DFT results

Within r²SCAN, InGa₃Sn₃ (No. 176) is found to have a states at the Fermi level per eV per atom of its element (In 5s) of 0.14, a states at the Fermi level per eV per atom of its element (In 5p) of 0.28, a states at the Fermi level per eV per atom of its element (Ga 4s) of 0.11, a states at the Fermi level per eV per atom of its element (Ga 4p) of 0.29, a states at the Fermi level per eV per atom of its element (Sn 5s) of 0.075 and a states at the Fermi level per eV per atom of its element (Sn 5p) of 0.47.
Within r²SCAN, Np4Ru7Ge6 (Im-3m) is found to have a states at the Fermi level per eV per atom of its element (Np 6d) of 0.21, a states at the Fermi level per eV per atom of its element (Np 5f) of 0.71, a states at the Fermi level per eV per atom of its element (Ru 4d) of 0.48, a states at the Fermi level per eV per atom of its element (Ge 4s) of 0.004 and a states at the Fermi level per eV per atom of its element (Ge 4p) of 0.18.
Ba₂PdCmO₆ (No. 225) was studied in r²SCAN, where its states at the Fermi level per eV per atom of its element (Ba 5d) equals 0.009, its states at the Fermi level per eV per atom of its element (Pd 4d) equals 0.25, its states at the Fermi level per eV per atom of its element (Cm 6d) equals 0.014, its states at the Fermi level per eV per atom of its element (Cm 5f) equals 1.11 and its states at the Fermi level per eV per atom of its element (O 2p) equals 0.20.
Within r2SCAN+rVV10, MnAuTe₄ (No. 10) is found to have a states at the Fermi level per eV per atom of its element (Mn 3d) of 0.24, a states at the Fermi level per eV per atom of its element (Au 5d) of 0.051, a states at the Fermi level per eV per atom of its element (Te 5s) of 0.008 and a states at the Fermi level per eV per atom of its element (Te 5p) of 0.35.
CrPd₂Si₃ (No. 26) was studied in r²SCAN, where its states at the Fermi level per eV per atom of its element (Cr 3d) equals 0.38, its states at the Fermi level per eV per atom of its element (Pd 4d) equals 0.12 and its states at the Fermi level per eV per atom of its element (Si 3p) equals 0.13.
V10Ga6C (P-31m) was studied in r²SCAN, where its states at the Fermi level per eV per atom of its element (V 3d) equals 0.95, its states at the Fermi level per eV per atom of its element (Ga 4s) equals 0.012, its states at the Fermi level per eV per atom of its element (Ga 4p) equals 0.12 and its states at the Fermi level per eV per atom of its element (C 2p) equals 0.034.
Within r²SCAN, MgZrRh₂ (No. 123) is found to have a states at the Fermi level per eV per atom of its element (Zr 4d) of 0.26 and a states at the Fermi level per eV per atom of its element (Rh 4d) of 0.30.
ScMn₆P₄ (No. 187) was studied in r²SCAN, where its states at the Fermi level per eV per atom of its element (Sc 3d) equals 0.43, its states at the Fermi level per eV per atom of its element (Mn 3d) equals 0.53 and its states at the Fermi level per eV per atom of its element (P 3p) equals 0.12.
Within r²SCAN, HgNi₂S₃ (No. 164) is found to have a states at the Fermi level per eV per atom of its element (Hg 5d) of 0.010, a states at the Fermi level per eV per atom of its element (Ni 3d) of 0.19 and a states at the Fermi level per eV per atom of its element (S 3p) of 0.13.
Within r²SCAN, CrPd₄Cu₃ (No. 123) is found to have a states at the Fermi level per eV per atom of its element (Cr 3d) of 1.30, a states at the Fermi level per eV per atom of its element (Pd 4d) of 0.33 and a states at the Fermi level per eV per atom of its element (Cu 3d) of 0.18.
Within r²SCAN, La₃RuAu (No. 62) is found to have a states at the Fermi level per eV per atom of its element (La 5d) of 0.73, a states at the Fermi level per eV per atom of its element (La 4f) of 0.077, a states at the Fermi level per eV per atom of its element (Ru 4d) of 0.19 and a states at the Fermi level per eV per atom of its element (Au 5d) of 0.046.
Zr2Mo3Si4 (P21/c) was studied in r²SCAN, where its states at the Fermi level per eV per atom of its element (Zr 4d) equals 0.62, its states at the Fermi level per eV per atom of its element (Mo 4d) equals 1.14 and its states at the Fermi level per eV per atom of its element (Si 3p) equals 0.11.
Within r²SCAN, Zr₂Rh₃Au (No. 164) is found to have a states at the Fermi level per eV per atom of its element (Zr 4d) of 0.37, a states at the Fermi level per eV per atom of its element (Rh 4d) of 0.22 and a states at the Fermi level per eV per atom of its element (Au 5d) of 0.039.
Cu₈Ge₃ (No. 12) was studied in r²SCAN, where its states at the Fermi level per eV per atom of its element (Cu 3d) equals 0.11, its states at the Fermi level per eV per atom of its element (Ge 4s) equals 0.099 and its states at the Fermi level per eV per atom of its element (Ge 4p) equals 0.46.
Li2Pr2Ge3 (Cmcm) was studied in r²SCAN, where its states at the Fermi level per eV per atom of its element (Pr 5d) equals 0.30, its states at the Fermi level per eV per atom of its element (Ge 4s) equals 0.007 and its states at the Fermi level per eV per atom of its element (Ge 4p) equals 0.14.
Cu₆NbWTe₈ (No. 115) was studied in r2SCAN+rVV10, where its states at the Fermi level per eV per atom of its element (Cu 3d) equals 0.083, its states at the Fermi level per eV per atom of its element (Nb 4d) equals 0.69, its states at the Fermi level per eV per atom of its element (W 5d) equals 1.76, its states at the Fermi level per eV per atom of its element (Te 5s) equals 0.009 and its states at the Fermi level per eV per atom of its element (Te 5p) equals 0.21.